Calculated properties

Within DFT (PBE), a neutral aluminum self-interstitial (Al_i) in 2H-AlN (-1.5% biaxial strain in the (0001) plane, 36-atom supercell) (remark: doubtful: the moment doesn't fit the electron count, so bands are partly filled on this k-mesh) is found to have a net magnetic moment of the simulation cell (spin only) of 0.704 Bohr magnetons and a highest spin magnetic moment among all atomic sites of 0.031 Bohr magnetons. Within LAK, phosphorus substituting for oxygen (P_O) (site 2 of 3) in CaMg4O5 in R-3m, #166 (doped with 6.67% phosphorus) is found to have a net magnetic moment of the simulation cell (spin only) of 1 Bohr magnetons and a highest spin magnetic moment among all atomic sites of 0.330 Bohr magnetons. Within DFT (PBEsol), a neutral magnesium-site vacancy (V_Mg) (site 1 of 2) in MgZnO2 in Cm, #8 (36-atom host supercell) is found to have a net magnetic moment of the simulation cell (spin only) of 2 Bohr magnetons and a highest spin magnetic moment among all atomic sites of 0.282 Bohr magnetons. A neutral hafnium-site vacancy (V_Hf) in a sheet of HfS2 (36-atom host supercell) was studied in DFT (PBE) (remark: doubtful: the moment doesn't fit the electron count, so bands are partly filled on this k-mesh), where its net magnetic moment of the simulation cell (spin only) equals 2.957 Bohr magnetons and its highest spin magnetic moment among all atomic sites equals 0.451 Bohr magnetons. A neutral aluminum-site vacancy (V_Al) (site 3 of 6) in Al6P5As in P3m1, #156 (48-atom host supercell) was studied in vdW-DF-C09 (remark: doubtful: the moment doesn't fit the electron count, so bands are partly filled on this k-mesh), where its net magnetic moment of the simulation cell (spin only) equals 1.201 Bohr magnetons and its highest spin magnetic moment among all atomic sites equals 0.420 Bohr magnetons. Mercury substituting for aluminum (Hg_Al) in Al2AsPO8 in I-4, #82 (site fraction 1/4) was studied in PBE+D3 (remark: doubtful), where its net magnetic moment of the simulation cell (spin only) equals 0.000 Bohr magnetons and its highest spin magnetic moment among all atomic sites equals 0.000 Bohr magnetons. Within PBE+D3, silver substituting for germanium (Ag_Ge) in Si2GeO6 in C2, #5 (site fraction 1/4) is found to have a net magnetic moment of the simulation cell (spin only) of 1 Bohr magnetons and a highest spin magnetic moment among all atomic sites of 0.180 Bohr magnetons. Aluminum substituting for manganese (Al_Mn) in MnCr2S4 in I4_1/amd, #141 (site fraction 1/4) was studied in DFT (PBE) (remark: doubtful: the moment doesn't fit the electron count, so bands are partly filled on this k-mesh), where its net magnetic moment of the simulation cell (spin only) equals 9.62 Bohr magnetons and its highest spin magnetic moment among all atomic sites equals 4.039 Bohr magnetons. Within DFT (PBE), Ge substituting for P (site 1 of 5) in In4AlP5 in Cm (1 in 15) (remark: doubtful) is found to have a net magnetic moment of the simulation cell (spin only) of 0.480 Bohr magnetons and a highest spin magnetic moment among all atomic sites of 0.032 Bohr magnetons. A neutral gallium-site vacancy (V_Ga) in In2GaAlO6 in R3, #146 (40-atom host supercell) was studied in DFT (PBEsol), where its net magnetic moment of the simulation cell (spin only) equals 2.999 Bohr magnetons and its highest spin magnetic moment among all atomic sites equals 0.338 Bohr magnetons. A neutral antimony-site vacancy (V_Sb) in BiSbSe3 in R3m, #160 (35-atom host supercell) was studied in PBE+D3(BJ) (remark: doubtful: the moment doesn't fit the electron count, so bands are partly filled on this k-mesh), where its net magnetic moment of the simulation cell (spin only) equals 1.192 Bohr magnetons and its highest spin magnetic moment among all atomic sites equals 0.058 Bohr magnetons. P substituting for Te in a sheet of In2TeSe (25% P) was studied in DFT (PBE), where its net magnetic moment of the simulation cell (spin only) equals 1 Bohr magnetons and its highest spin magnetic moment among all atomic sites equals 0.159 Bohr magnetons. S substituting for Sb in InAl3Sb2As2 in C2 (1 in 8) was studied in PBE+D3 (remark: doubtful), where its net magnetic moment of the simulation cell (spin only) equals 0.331 Bohr magnetons and its highest spin magnetic moment among all atomic sites equals 0.106 Bohr magnetons. Within DFT (PBEsol), boron substituting for carbon (B_C) (next to 3 Si and 1 Ti) in TiSiC2 in P3m1, #156 (doped with 6.25% boron) is found to have a net magnetic moment of the simulation cell (spin only) of 1 Bohr magnetons and a highest spin magnetic moment among all atomic sites of 0.309 Bohr magnetons. Within PBE+D3(BJ), zinc substituting for gallium (Zn_Ga) (site 1 of 3) in InGa3Te4 in P3m1, #156 (site fraction 1/12) (remark: doubtful) is found to have a net magnetic moment of the simulation cell (spin only) of 0.490 Bohr magnetons and a highest spin magnetic moment among all atomic sites of 0.016 Bohr magnetons. A neutral phosphorus-on-indium antisite defect (P_In) (next to 1 P and 3 Sb) in In2PSb in P3m1, #156 (36-atom host supercell) was studied in PBE0, where its net magnetic moment of the simulation cell (spin only) equals 2 Bohr magnetons and its highest spin magnetic moment among all atomic sites equals 0.102 Bohr magnetons. Mn substituting for Cd in wurtzite CdS in P63mc (25% Mn) was studied in LDA+U, where its net magnetic moment of the simulation cell (spin only) equals 5 Bohr magnetons and its highest spin magnetic moment among all atomic sites equals 4.236 Bohr magnetons. Within DFT (PBE), a neutral antimony-on-tellurium antisite defect (Sb_Te) (next to 4 Bi and 2 Sb) in a sheet of BiSbTe3 (20-atom host supercell) (remark: doubtful) is found to have a net magnetic moment of the simulation cell (spin only) of 0.322 Bohr magnetons and a highest spin magnetic moment among all atomic sites of 0.046 Bohr magnetons. Within DFT (PBE), a neutral Sc vacancy in In2ScAlO6 in P-6m2 (40-atom cell) is found to have a net magnetic moment of the simulation cell (spin only) of 3 Bohr magnetons and a highest spin magnetic moment among all atomic sites of 0.547 Bohr magnetons. Within r²SCAN+D3(BJ), nitrogen substituting for oxygen (N_O) in rutile-type ZrO2 (site fraction 1/16) is found to have a net magnetic moment of the simulation cell (spin only) of 1 Bohr magnetons and a highest spin magnetic moment among all atomic sites of 0.655 Bohr magnetons. Tungsten substituting for niobium (W_Nb) in ferroelectric LiNbO3 (site fraction 1/8) was studied in SCAN (remark: doubtful), where its net magnetic moment of the simulation cell (spin only) equals 0.333 Bohr magnetons and its highest spin magnetic moment among all atomic sites equals 0.201 Bohr magnetons. Bismuth substituting for silicon (Bi_Si) in SiGe3C4 in P-43m, #215 (site fraction 1/4) was studied in optB88-vdW (remark: doubtful: the moment doesn't fit the electron count, so bands are partly filled on this k-mesh), where its net magnetic moment of the simulation cell (spin only) equals 0.775 Bohr magnetons and its highest spin magnetic moment among all atomic sites equals 0.090 Bohr magnetons. Aluminum substituting for germanium (Al_Ge) in GeSi2N4 in I-42d, #122 (site fraction 1/4) was studied in r2SCAN meta-GGA, where its net magnetic moment of the simulation cell (spin only) equals 1 Bohr magnetons and its highest spin magnetic moment among all atomic sites equals 0.065 Bohr magnetons. Aluminum substituting for tin (Al_Sn) in ilmenite-type MgSnO3 (doped with 25% aluminum) was studied in r2SCAN meta-GGA, where its net magnetic moment of the simulation cell (spin only) equals 1 Bohr magnetons and its highest spin magnetic moment among all atomic sites equals 0.172 Bohr magnetons.